Be2Zn6S6TeSe (Pm) / SevenNet-l3i5 (machine-learned potential) / speed of sound (shear waves, polycrystal) 2.562 km/s / Θ<sub>D</sub> (elastic) 312.8 K
NaLiCoAlO4 (Cm) / PET-OMat-S+D3(BJ) (machine-learned potential) / speed of sound (shear waves, polycrystal) 4.767 km/s / Θ<sub>D</sub> (elastic) 762.8 K
In4AlGa3P8 (P3m1) / MACE-MPA-0 (machine-learned potential) / speed of sound (shear waves, polycrystal) 2.890 km/s / Θ<sub>D</sub> (elastic) 334.3 K
rhombohedral Au7 Cs1 Rb3 Sn2 (No. 160) / PET-OMat-S (machine-learned potential) / speed of sound (shear waves, polycrystal) 1.129 km/s / Θ<sub>D</sub> (elastic) 119.1 K
cubic Ge5 Si3 (No. 215) / PBE / speed of sound (shear waves, polycrystal) 3.583 km/s / Θ<sub>D</sub> (elastic) 417.1 K
monoclinic Al1 In1 N8 Sc6 (No. 8) / PET-MAD-S 1.6 (machine-learned potential) / speed of sound (shear waves, polycrystal) 5.564 km/s / Θ<sub>D</sub> (elastic) 820.0 K
SrCa3Zn2N4 (Amm2) / PBEsol / speed of sound (shear waves, polycrystal) 3.314 km/s / Θ<sub>D</sub> (elastic) 431.4 K
orthorhombic Nb1 W3 (No. 65) / PBEsol / speed of sound (shear waves, polycrystal) 2.804 km/s / Θ<sub>D</sub> (elastic) 369.7 K